Cd3HgTe4 (Pm) by Stillinger-Weber (force field) → average volume per atom 34 Å3/atom
Al3As2Sb (P3m1), +3% shear strain between [11-20] and [1-100] by PBEsol → ⟨dNN⟩ 2.489 Å, shortest As–X distance (X in the first shell) 2.461 Å, maximum first-shell As–neighbour separation r_max 2.519 Å
Ba3Sn2RuO9 (P-3m1) by PBEsol → average volume per atom 14 Å3/atom
Hf2ZrSnO8 (P-42m) by mBJ → conduction-band effective mass 1.88 m_e
Hf5TiN6 (P4/mmm) by PBE → DOS within ~0.4 eV of EF 0.333 states/eV per atom
In4SeS3 (P1), -1.5% equibiaxial strain in (001) by r2SCAN+D3(BJ) → average volume per atom 24 Å3/atom
InAlSb2 (P3m1), uniaxial [11-20] strain of +2% by HSE06 → computed smallest direct gap 0.798 eV
ZrS2, sheet, +4.8% uniaxial strain in its plane, at right angles to a shortest lattice vector by PBEsol → lowest ω_opt(Γ) (< 0 if imaginary) 139.5 cm-1
Ti2SiGe (P-6m2), -1.6% equibiaxial strain in (0001) by LDA → average volume per atom 16 Å3/atom
RhAgCu4 (Cm) by LDA → DOS within ~0.2 eV of EF 0.498 states/eV per atom
PtNi4CuAl6 (Pm) by PBEsol → shortest Ni–X distance (X in the first shell) 2.448 Å, maximum first-shell Ni–neighbour separation r_max 2.921 Å
fluorite calcium fluoride, -1% equibiaxial strain in (111) by LDA → static k value 7 [experiment: unstrained CaF2 (fluorite, Fm-3m): static permittivity 6.8]